| Formula | Symmetry | Method | Result |
|---|---|---|---|
| Sc4InSnC2 | P-6m2 | DFT (r2SCAN) | width of the photon-energy range with hyperbolic dispersion 0.44 eV; ⟨ε2^inter⟩ (800–2500 nm) 19 |
| SrPdO3 | P63mc, hexagonal | DFT (r2SCAN) | electron effective mass 2.40 m_0 |
| K2TlRuCl6 | P-1, triclinic | r²SCAN+rVV10 | Vzz(Ru) -20.8 ×10²¹ V/m²; asymmetry parameter of the electric field gradient at Ru 0.20; modulus of the ruthenium nuclear quadrupole coupling e²Qq/h 232 MHz; highest Ru NQR frequency 68.9 MHz |
| HfIn | C2/m | DFT (r2SCAN) | occupation n_5d per Hf atom 3.1; band center ε_5d − EF of occupied Hf states -1.88 eV; occupation n_5s per In atom 1.1; band center ε_5s − EF of occupied In states -6.09 eV; occupation n_5p per In atom 2.2; band center ε_5p − EF of occupied In states -3.33 eV |
| K2LiSrCl5 | Cmc21, orthorhombic | r²SCAN+rVV10 | electron effective mass for density of states calculations 1.3 m_0; 300 K effective density of conduction-band states NC 3.8e+19 cm^-3; ΔE to next CB 0.05 eV; mh* 5.6 m_0; hole DOS effective mass 6.0 m_0; effective density of states in the valence band at 300 K 3.7e+20 cm^-3 |
| BaPo | Fm-3m, cubic | r²SCAN with spin–orbit coupling | spin-orbit split-off energy 2.50 eV; SOC-induced valence-band spin splitting 0.00 meV; valence-band spin-splitting constant 0.00 eV Å; spin-splitting energy ΔE (CB) 0.00 meV; spin-splitting parameter α of the conduction band 0.00 eV Å |
| CaMgTi2O6 | R3, rhombohedral | hybrid DFT (HSE06) | theoretical smallest direct band-gap energy Eg,dir 5.28 eV; theoretical Eg (with SOC) 5.26 eV |
| PtAu2Zn | P4/mmm, tetragonal | DFT (r2SCAN) | Vzz(Zn) 2.28 ×10²¹ V/m²; asymmetry parameter of the electric field gradient at Zn 0.00; modulus of the zinc nuclear quadrupole coupling e²Qq/h 6.72 MHz; highest Zn NQR frequency 2.02 MHz |